Calculated properties

hexagonal WMoS4 [#187], +2.4% (0001) biaxial strain, out-of-plane dimension fixed
functional: PBEsol+SOC
mean electron effective mass: 0.61 m_e

triclinic Ga2Ge4O11 [#2], in the In2Ge4O11 lattice
functional: r2SCAN+D3(BJ)
mean electron effective mass: 0.34 m_e

Al3PAs2 [P3m1], +1.5% shear strain between [11-20] and [0001]
functional: GLLB-SC
remark: doubtful
mean electron effective mass: 0.34 m_e

orthorhombic Pb2HfSnO6 [#25], in the Pb2TiSnO6 lattice
functional: PBE
mean electron effective mass: 0.31 m_e

tetragonal NaLaTi2O6 [#123]
functional: LDA+U
remark: doubtful
mean electron effective mass: 0.68 m_e

tetragonal Ba2S3 [#109], +3% [001] uniaxial strain
functional: PBEsol
mean electron effective mass: 0.61 m_e

rhombohedral Cu3AsS3 [#161]
functional: PBEsol
remark: doubtful
mean electron effective mass: 0.59 m_e

trigonal InGa2P3 [#156], biaxial ε_∥ = +1.5%, (0001) plane
functional: GLLB-SC
remark: doubtful: the result may have an error that comes from the set-up or the analysis
mean electron effective mass: 0.15 m_e

SiGe [Cm]
functional: PBEsol
remark: doubtful
mean electron effective mass: 0.26 m_e

monoclinic InAl5N6 [#8], biaxial ε_∥ = -1.2%, (100) plane
functional: r2SCAN
mean electron effective mass: 0.31 m_e

Ga3AlP3As [Cm]
functional: PBEsol
remark: doubtful
mean electron effective mass: 0.32 m_e

orthorhombic Si2N2O [#36], +1.2% [100] uniaxial strain
functional: PBEsol
mean electron effective mass: 0.62 m_e

tetragonal CsKMgSe2 [#115], in the CsKMgTe2 lattice
functional: LDA
mean electron effective mass: 0.28 m_e

AlH3 [R-3c], -1% uniaxial strain along [0001]
functional: LDA
mean electron effective mass: 0.31 m_e

rhombohedral PbGe4Se3Te2 [#160]
functional: optB88-vdW
mean electron effective mass: 0.22 m_e

hexagonal Ge3Si3N8 [#174], +2% (0001) biaxial strain, out-of-plane dimension fixed
functional: PBEsol
mean electron effective mass: 0.35 m_e